Calculated properties

| Crystal | Space group | Case | Theory | Remark | Calculated band gap [eV] | experiment |
|---|---|---|---|---|---|---|
| SnBiSbTe4 | R3m | - | rVV10 | - | 0.24 | - |
| Li2BiVO6 | P4/m | - | WC | - | 0.00 | - |
| TiReGe | #189 | +2% strain along [112̄0], no Poisson relaxation | DFT-LDA | - | 0.00 | - |
| rock-salt LaBi | - | with the lattice vectors of LaSb | r2SCAN+rVV10 | - | 0.00 | unstrained LaBi (NaCl type, Fm-3m): band gap = 0 eV (a metal, no gap) |
| LuPtBi | #216 | with the lattice vectors of LaPtBi | r²SCAN | - | 0.00 | - |
| SnSiO4 | Pc | -1% biaxial strain in the (001) plane | HSE06@PBE | - | 4.49 | - |
| GaTe | - | sheet | r2SCAN+D3(BJ) | - | 1.85 | - |
| GeSb₂S₂Te₂ | #160 | P = 2 GPa | DFT-LDA | - | 0.00 | - |
| Sr2MgWO6 | Fm-3m | +3.6% biaxial strain in the (001) plane | r²SCAN | - | 3.06 | unstrained Sr2MgWO6 (I4/m): optical gap = 3.6 eV (onset of absorption, approximate) |
| cubic RbNiF3 | Pm-3m | - | PBEsol+U | - | 4.95 | - |
| Bi7Sb | R3m | +2% uniaxial strain along [0001] | BLYP | doubtful: it relaxed to a cell whose proportions differ from the given one's by over 8% | 0.00 | - |
| wurtzite ZnS | - | uniaxially strained by -1.2% along [112̄0] | HSE06@PBE | - | 3.43 | unstrained ZnS (2H, P63mc): band gap = 3.91 eV (2 K, gap at Gamma) |
| MgZnO2 | Cm | - | PBE0 | - | 4.34 | Mg0.5Zn0.5O (alloy): band gap = 4.5 eV (film, metastable solid solution) |
| KMgYH₆ | #156 | - | GGA-PBEsol | - | 1.72 | - |
| ZnSc₂SiO₆ | #87 | P = 2 GPa | HSE06+D3(BJ) | - | 3.76 | - |
| cubic perovskite MgSnO₃ | - | - | r2SCAN0 | - | 3.71 | MgSnO3 (phase not stated): optical gap = 3.38 eV (film, direct allowed, spray-deposited from 1:1 Mg:Sn solution, annealed at 500 C, Tauc plot) |